MgFe2SnO6 (R3), at 300 K by r2SCAN+U → median free path of the heat carriers 78 nm, median group velocity of heat-carrying phonons 3.9 km s⁻¹, median relaxation time of heat-carrying phonons 16 ps
Dy2OS2 (Pnma), for T = 300 K by DFT (r2SCAN) → median free path of the heat carriers 44 nm, median group velocity of heat-carrying phonons 2.2 km s⁻¹, median relaxation time of heat-carrying phonons 18 ps
FeNbS5 (P21/m), for T = 600 K by r2SCAN+rVV10 → median free path of the heat carriers 14 nm, median group velocity of heat-carrying phonons 2.3 km s⁻¹, median relaxation time of heat-carrying phonons 5.6 ps
CuCo4AlSe8 (F-43m), for T = 600 K by DFT (r2SCAN) → median free path of the heat carriers 50 nm, median group velocity of heat-carrying phonons 2.7 km s⁻¹, median relaxation time of heat-carrying phonons 19 ps
kagome Fe3Sn2, for T = 300 K by DFT (r2SCAN) → median free path of the heat carriers 4.8 nm, median group velocity of heat-carrying phonons 1.8 km s⁻¹, median relaxation time of heat-carrying phonons 2.6 ps
TiSn7O16 (Immm), for T = 600 K by DFT (r2SCAN) → median free path of the heat carriers 30 nm, median group velocity of heat-carrying phonons 3.6 km s⁻¹, median relaxation time of heat-carrying phonons 8.1 ps
ZnPo (F-43m), at 300 K by r2SCAN+rVV10 → median free path of the heat carriers 230 nm, median group velocity of heat-carrying phonons 1.6 km s⁻¹, median relaxation time of heat-carrying phonons 150 ps
cation-ordered orthorhombic zinc titanium nitride, for T = 600 K by DFT (r2SCAN) → median free path of the heat carriers 80 nm, median group velocity of heat-carrying phonons 3.4 km s⁻¹, median relaxation time of heat-carrying phonons 20 ps
BaSiTeO6 (P312), at 300 K by DFT (r2SCAN) → median free path of the heat carriers 29 nm, median group velocity of heat-carrying phonons 2.8 km s⁻¹, median relaxation time of heat-carrying phonons 11 ps
L12 NbRh3, for T = 300 K by DFT (r2SCAN) → median free path of the heat carriers 39 nm, median group velocity of heat-carrying phonons 2.1 km s⁻¹, median relaxation time of heat-carrying phonons 20 ps
RbEuO2 (R-3m), for T = 600 K by DFT (r2SCAN) → median free path of the heat carriers 7.5 nm, median group velocity of heat-carrying phonons 2.4 km s⁻¹, median relaxation time of heat-carrying phonons 3.3 ps
tavorite-type lithium vanadium fluorophosphate, for T = 300 K by r2SCAN+U → median free path of the heat carriers 17 nm, median group velocity of heat-carrying phonons 3.5 km s⁻¹, median relaxation time of heat-carrying phonons 3.9 ps
Ag2CdSiTe3S (Cm), for T = 300 K by r2SCAN+rVV10 → median free path of the heat carriers 23 nm, median group velocity of heat-carrying phonons 1.4 km s⁻¹, median relaxation time of heat-carrying phonons 14 ps
Nb2Co2GaBi (I-42d), for T = 600 K by DFT (r2SCAN) → median free path of the heat carriers 28 nm, median group velocity of heat-carrying phonons 2.7 km s⁻¹, median relaxation time of heat-carrying phonons 10 ps
AmOBr (P4/nmm), at 600 K by r2SCAN+rVV10 → median free path of the heat carriers 8.6 nm, median group velocity of heat-carrying phonons 2.0 km s⁻¹, median relaxation time of heat-carrying phonons 4.9 ps
Y6WO12 (R-3), at 600 K by DFT (r2SCAN) → median free path of the heat carriers 18 nm, median group velocity of heat-carrying phonons 3.2 km s⁻¹, median relaxation time of heat-carrying phonons 4.6 ps
Nd2MgSnO6 (P21/c), for T = 300 K by DFT (r2SCAN) → median free path of the heat carriers 66 nm, median group velocity of heat-carrying phonons 3.1 km s⁻¹, median relaxation time of heat-carrying phonons 18 ps
ScPtBi (F-43m), at 300 K by DFT (r2SCAN) → median free path of the heat carriers 87 nm, median group velocity of heat-carrying phonons 1.8 km s⁻¹, median relaxation time of heat-carrying phonons 51 ps
YbBi2O4Br (P4/mmm), for T = 300 K by DFT (r2SCAN) → median free path of the heat carriers 32 nm, median group velocity of heat-carrying phonons 2.1 km s⁻¹, median relaxation time of heat-carrying phonons 16 ps
CaTi2O5 (Pbam), for T = 300 K by DFT (r2SCAN) → median free path of the heat carriers 16 nm, median group velocity of heat-carrying phonons 3.7 km s⁻¹, median relaxation time of heat-carrying phonons 3.4 ps
GdUH2I4 (P-6m2), for T = 600 K by r2SCAN+rVV10 → median free path of the heat carriers 18 nm, median group velocity of heat-carrying phonons 1.7 km s⁻¹, median relaxation time of heat-carrying phonons 9.2 ps
Al2S3 (Cc), at 300 K by DFT (r2SCAN) → median free path of the heat carriers 87 nm, median group velocity of heat-carrying phonons 3.1 km s⁻¹, median relaxation time of heat-carrying phonons 26 ps
Sr5CaTe6 (C2/m), at 600 K by r2SCAN+rVV10 → median free path of the heat carriers 15 nm, median group velocity of heat-carrying phonons 1.8 km s⁻¹, median relaxation time of heat-carrying phonons 7.9 ps
Ba3Se2S (Immm), for T = 300 K by r2SCAN+rVV10 → median free path of the heat carriers 37 nm, median group velocity of heat-carrying phonons 1.8 km s⁻¹, median relaxation time of heat-carrying phonons 19 ps